Calculated properties

## trigonal RbCdIrCl6 (P312, #149)
MACE-MPA-0+D3(BJ) (machine-learned potential) results
G_VRH: 7.34 GPa
VRH Young's modulus: 19.13 GPa
single-crystal elastic constant C11: 40.43 GPa
single-crystal elastic constant C12: 21.24 GPa
single-crystal elastic constant C13: 11.16 GPa
single-crystal elastic constant C33: 12.43 GPa

## rhombohedral ScCdAlO4 (R3m, #160)
PET-OMAD-S (machine-learned potential) results
G_VRH: 37.94 GPa
VRH Young's modulus: 105.7 GPa
single-crystal elastic constant C11: 223.9 GPa
single-crystal elastic constant C12: 119.3 GPa
single-crystal elastic constant C13: 129.7 GPa
single-crystal elastic constant C33: 295.4 GPa

## tetragonal Mg2RuPtCu4 (I4/mmm, #139)
SevenNet-l3i5 (machine-learned potential) results
G_VRH: 50.29 GPa
VRH Young's modulus: 133.7 GPa
single-crystal elastic constant C11: 210.6 GPa
single-crystal elastic constant C12: 73.34 GPa
single-crystal elastic constant C13: 109.9 GPa
single-crystal elastic constant C33: 167.8 GPa

## In2CN2O2 (P63/mmc)
SevenNet-l3i5 (machine-learned potential) results
G_VRH: 15.29 GPa
VRH Young's modulus: 43.82 GPa
single-crystal elastic constant C11: 140.9 GPa
single-crystal elastic constant C12: 119.8 GPa
single-crystal elastic constant C13: 90.71 GPa
single-crystal elastic constant C33: 114.7 GPa

## Nb2V4N3 (C2)
PET-OMat-S (machine-learned potential) results
G_VRH: 104.9 GPa
VRH Young's modulus: 275.6 GPa
max. Γ phonon freq. (computed cell): 687.0 cm-1
mixing energy relative to Nb2N and V2N in the P-31m structure: 56.46 meV atom⁻¹
ν (Hill average): 0.314
isotropic aggregate V_P: 7.547 km s⁻¹

## orthorhombic Cu2InGaO4 (Pnnm, #58)
PBEsol results
G_VRH: 47.68 GPa
VRH Young's modulus: 129.2 GPa
ν (Hill average): 0.355
isotropic aggregate V_P: 5.769 km s⁻¹
polycrystalline transverse sound velocity: 2.734 km s⁻¹

## tetragonal Sr2PBr (I41/amd, #141)
PET-OMAD-S (machine-learned potential) results
G_VRH: 21.62 GPa
VRH Young's modulus: 52.96 GPa
single-crystal elastic constant C11: 93.22 GPa
single-crystal elastic constant C12: 12.44 GPa
single-crystal elastic constant C13: 11.59 GPa
single-crystal elastic constant C33: 46.12 GPa

## InAsO4 (Cmcm)
PET-OMat-S+D3(BJ) (machine-learned potential) results
G_VRH: 43.06 GPa
VRH Young's modulus: 109.8 GPa
ν (Hill average): 0.276
isotropic aggregate V_P: 5.147 km s⁻¹
polycrystalline transverse sound velocity: 2.865 km s⁻¹
θ_D from the mean sound velocity: 400.1 K

## triclinic MgBeSnPbP2As2 (P1, #1)
SG4 results
G_VRH: 28.48 GPa
VRH Young's modulus: 73.88 GPa
max. Γ phonon freq. (computed cell): 572.4 cm-1
mixing energy relative to MgBeSn2P2As2 and MgBePb2P2As2 in the P1 structure: -4.997 meV atom⁻¹
ν (Hill average): 0.297
isotropic aggregate V_P: 4.437 km s⁻¹

## monoclinic Sr3CaGe4 (Cm, #8)
MACE-MPA-0 (machine-learned potential) results
G_VRH: 27.47 GPa
VRH Young's modulus: 67.06 GPa
max. Γ phonon freq. (computed cell): 186.0 cm-1
mixing energy relative to SrGe and CaGe in the Cmcm structure: 9.118 meV atom⁻¹
ν (Hill average): 0.221
isotropic aggregate V_P: 4.187 km s⁻¹

## rhombohedral Hg2Zn2Se3Te (R3m, #160)
Stillinger-Weber (force field) results
G_VRH: 23.79 GPa
VRH Young's modulus: 63.10 GPa
single-crystal elastic constant C11: 95.05 GPa
single-crystal elastic constant C12: 45.37 GPa
single-crystal elastic constant C13: 41.20 GPa
single-crystal elastic constant C33: 98.73 GPa

## cubic Ba4O3 (P-43m, #215)
MACE-MPA-0 (machine-learned potential) results
G_VRH: 9.24 GPa
VRH Young's modulus: 24.44 GPa
single-crystal elastic constant C11: 30.78 GPa
single-crystal elastic constant C12: 19.01 GPa
single-crystal elastic constant C44: 12.50 GPa
ν (Hill average): 0.322

## trigonal Nb4Ta3Mo2 (P-3m1, #164)
PET-OMAD-S (machine-learned potential) results
G_VRH: 37.46 GPa
VRH Young's modulus: 105.0 GPa
single-crystal elastic constant C11: 223.4 GPa
single-crystal elastic constant C12: 151.8 GPa
single-crystal elastic constant C13: 155.9 GPa
single-crystal elastic constant C33: 227.5 GPa

## trigonal YSbO2S (P3m1, #156)
MACE-MPA-0+D3(BJ) (machine-learned potential) results
G_VRH: 54.98 GPa
VRH Young's modulus: 140.9 GPa
single-crystal elastic constant C11: 154.9 GPa
single-crystal elastic constant C12: 68.48 GPa
single-crystal elastic constant C13: 79.97 GPa
single-crystal elastic constant C33: 217.9 GPa

## tetragonal TaNb2Mn3 (P4/mmm, #123)
PET-OMat-S (machine-learned potential) results
G_VRH: 94.28 GPa
VRH Young's modulus: 246.8 GPa
single-crystal elastic constant C11: 402.1 GPa
single-crystal elastic constant C12: 122.7 GPa
single-crystal elastic constant C13: 122.4 GPa
single-crystal elastic constant C33: 400.2 GPa

## BaRhAsO6 (P312)
PBEsol results
G_VRH: 41.67 GPa
VRH Young's modulus: 110.4 GPa
single-crystal elastic constant C11: 212.5 GPa
single-crystal elastic constant C12: 109.3 GPa
single-crystal elastic constant C13: 58.13 GPa
single-crystal elastic constant C33: 124.5 GPa

## orthorhombic GaTaO4 (Cmmm, #65)
PET-OMat-S (machine-learned potential) results
G_VRH: 96.68 GPa
VRH Young's modulus: 245.9 GPa
ν (Hill average): 0.272
isotropic aggregate V_P: 6.334 km s⁻¹
polycrystalline transverse sound velocity: 3.546 km s⁻¹
θ_D from the mean sound velocity: 523.2 K

## monoclinic SrCaCdS3 (C2/c, #15)
MACE-MPA-0+D3(BJ) (machine-learned potential) results
G_VRH: 31.13 GPa
VRH Young's modulus: 79.70 GPa
ν (Hill average): 0.280
isotropic aggregate V_P: 5.025 km s⁻¹
polycrystalline transverse sound velocity: 2.777 km s⁻¹
θ_D from the mean sound velocity: 323.7 K

## CaLaPdZn2 (Imm2)
SevenNet-l3i5 (machine-learned potential) results
G_VRH: 18.34 GPa
VRH Young's modulus: 49.28 GPa
ν (Hill average): 0.344
isotropic aggregate V_P: 3.584 km s⁻¹
polycrystalline transverse sound velocity: 1.749 km s⁻¹
θ_D from the mean sound velocity: 205.5 K

## trigonal AuPt2 (P-3m1, #164)
PET-OMAD-S (machine-learned potential) results
G_VRH: 39.98 GPa
VRH Young's modulus: 113.4 GPa
single-crystal elastic constant C11: 332.8 GPa
single-crystal elastic constant C12: 198.8 GPa
single-crystal elastic constant C13: 185.2 GPa
single-crystal elastic constant C33: 280.9 GPa

## Mg2CdZnS4 (P-42m)
PET-OMat-S+D3(BJ) (machine-learned potential) results
G_VRH: 20.30 GPa
VRH Young's modulus: 54.95 GPa
max. Γ phonon freq. (computed cell): 356.6 cm-1
mixing energy relative to Mg3ZnS4 and Cd3ZnS4 in the P-43m structure: 0.653 meV atom⁻¹
ν (Hill average): 0.354
isotropic aggregate V_P: 5.201 km s⁻¹

## tetragonal AgZnBiO4 (I-4, #82)
MACE-MPA-0 (machine-learned potential) results
remark: doubtful: it relaxed to a cell whose proportions differ from the given one's by over 8%
G_VRH: 10.82 GPa
VRH Young's modulus: 29.71 GPa
single-crystal elastic constant C11: 61.25 GPa
single-crystal elastic constant C12: 41.78 GPa
single-crystal elastic constant C13: 33.90 GPa
single-crystal elastic constant C33: 35.90 GPa

## monoclinic Cu2Al2Te3Se (C2, #5)
PET-MAD-S 1.6 (machine-learned potential) results
G_VRH: 24.44 GPa
VRH Young's modulus: 63.92 GPa
max. Γ phonon freq. (computed cell): 332.4 cm-1
ν (Hill average): 0.308
isotropic aggregate V_P: 4.130 km s⁻¹
polycrystalline transverse sound velocity: 2.177 km s⁻¹

## tetragonal CuNiBi2In8 (I4/mmm, #139)
MACE-MPA-0 (machine-learned potential) results
G_VRH: 14.08 GPa
VRH Young's modulus: 38.02 GPa
max. Γ phonon freq. (computed cell): 149.6 cm-1
mixing energy relative to NiBiIn4 and CuBiIn4 in the P4/mmm structure: 2.542 meV atom⁻¹
ν (Hill average): 0.350
isotropic aggregate V_P: 2.862 km s⁻¹